Simulation summary

## thin-film AlN(0001) capacitor (wurtzite phase, SrO-terminated SrMoO3(001) electrodes, short-circuited), 8 cation planes thick, cubic perovskite SrMoO3 strained to fit the film, single domain
r²SCAN+rVV10 results
remark: not checked against measurements; an electrode reconstructed; an interface reacted; sensitive to spin
D at the film center: 114.8 μC cm⁻²

## metal-ferroelectric-metal stack of (001)-oriented P4mm BaTiO3 and Ag(001) electrodes at zero bias, 17 cation planes thick, ending in TiO2, fcc Ag strained to fit the film, abrupt single-domain model
r²SCAN+rVV10 results
remark: not checked against measurements; sensitive to the k-mesh; sensitive to spin; carriers spilled into the film in r2SCAN+rVV10, so barriers and fields reflect a pinned band edge, not the interface
D at the film center: 20.2 μC cm⁻²

## (001)-oriented LaNiO3/P4mm-KNbO3/LaNiO3 heterostructure with LaO-terminated electrodes under short-circuit boundary conditions, 17 cation planes with NbO2 outermost, LaNiO3 (Pm-3m perovskite) strained to the film's in-plane cell, sharp-interface monodomain model
r²SCAN+rVV10 results
remark: not checked against measurements; sensitive to the k-mesh; carriers spilled into the film in r2SCAN+rVV10, so barriers and fields reflect a pinned band edge, not the interface; rough, as the potential in the film isn't linear
D at the film center: 15.4 μC cm⁻²

## wurtzite AlN(0001) film sandwiched between Ti-terminated TiN(111) electrodes under short-circuit conditions, 8 cation monolayers, single-domain state, abrupt contacts to rs-TiN strained onto the film
r²SCAN+rVV10 results
remark: not checked against measurements; sensitive to spin
D at the film center: 137.0 μC cm⁻²

## a shorted capacitor of polar (Pca21) Hf0.5Zr0.5O2 (001) between Ti-ended TiN(111) electrodes, 8 cation planes thick, ordered alloy, rock-salt TiN strained to fit the film, abrupt single-domain model, polarization counted from cubic fluorite, with 1/2 F added for each outermost cation at its top interface, polarized toward the top interface
r²SCAN+rVV10 results
remark: not checked against measurements; sensitive to spin
D at the film center: 52.4 μC cm⁻²

## w-Al0.75Sc0.25N(0001) capacitor (Cr(111) electrodes, shorted, V = 0), thickness 8 cation layers, zigzag-chain ordering of the minority cation, bcc-Cr strained to the film's in-plane lattice, single domain, abrupt interfaces
r²SCAN+rVV10 results
remark: not checked against measurements; the electrode is strained by up to 7.1%; an electrode reconstructed; sensitive to spin
D at the film center: 116.5 μC cm⁻²